DFT results

With r2SCAN-D4//ωB97X-D3(BJ), we obtain for the gas-phase dissociation PPhCl2 → PPhCl + Cl (remark: not checked against measurements) a 0 K bond dissociation energy of 3.19 eV.
Calculations on the gas-phase dissociation AsClBr2 → AsClBr + Br with r2SCAN-D4//ωB97X-D3(BJ) (remark: not checked against measurements) yield a 0 K bond dissociation energy of 2.61 eV.
With PBE0-D3(BJ)//ωB97X-D3(BJ), we obtain for the gas-phase dissociation MoF2Cl3 → MoFCl3 + F (remark: not checked against measurements) a 0 K bond dissociation energy of 3.43 eV.
Calculations on the gas-phase dissociation AlMe2(nPr) → AlMe2 + nPr with ωB97M-V//ωB97X-D3(BJ) (remark: not checked against measurements) yield a 0 K bond dissociation energy of 3.41 eV.